| Formula | Symmetry | System | Theory | Density of states within about 0.2 eV of the Fermi level [states/eV per atom] |
|---|---|---|---|---|
| tetragonal CaNi4Sn2 | No. 140 | (1 0 1) face, 8.1 Å film | HSE06 | 0.386 |
| ScNb2B4 | Immm | - | optB88-vdW | 0.244 |